{"compound": "aqueous cleavage of the Si-C bond of Si(OH)2-CH2 in the ring Si(OH)2CH2(SiH2CH2)2 (a cluster model of SiC or SiCO) by F⁻", "system": "with 3 extra explicit water molecules and 1 M etchant, via an associative route", "method": "ωB97M-V/C-PCM//B3LYP-D4", "remark": "this method missed its lab check", "Gibbs energy barrier at 25 °C (largest rise from the reactants or any minimum reached first) [kJ/mol]": 136.4, "log10 of the Eyring rate per bond in s⁻¹ (25 °C, 1 mol/L of etchant)": -11.1}
{"compound": "aqueous cleavage of the Si-O bond of SiF2-O in the ring SiF2O(SiH2O) (a cluster model of strained SiO2) by F⁻", "system": "with 3 extra explicit water molecules and 1 M etchant, via an associative route", "method": "PBE0-D3(BJ)/SMD//B3LYP-D4", "remark": "this method missed its lab check; rough, as its top isn't a saddle", "Gibbs energy barrier at 25 °C (largest rise from the reactants or any minimum reached first) [kJ/mol]": 39.9, "log10 of the Eyring rate per bond in s⁻¹ (25 °C, 1 mol/L of etchant)": 5.8}
{"compound": "Ge-Si bond breaking by H2O, with assistance from H3PO4, in the water-solvated Ge(SiH3)(OH)2-SiH3 cluster model of SiGe", "system": "3 additional explicit water molecules, 1 M etchant, direct pathway without adduct formation", "method": "ωB97M-V/C-PCM//B3LYP-D4", "remark": "this method missed its lab check; a lower path may exist; ωB97M-V's barriers for Ge and SiGe are far above those from measured etch rates", "Gibbs energy barrier at 25 °C (largest rise from the reactants or any minimum reached first) [kJ/mol]": 193.2, "log10 of the Eyring rate per bond in s⁻¹ (25 °C, 1 mol/L of etchant)": -21.1}
{"compound": "Si-H bond cleavage in Si(SiH3)2(OH)-H (Si cluster model) by aqueous HF", "system": "with 3 extra explicit water molecules and 1 M etchant, via an associative route", "method": "ωB97M-V/C-PCM//B3LYP-D4", "remark": "this method missed its lab check", "Gibbs energy barrier at 25 °C (largest rise from the reactants or any minimum reached first) [kJ/mol]": 70.5, "log10 of the Eyring rate per bond in s⁻¹ (25 °C, 1 mol/L of etchant)": 0.5}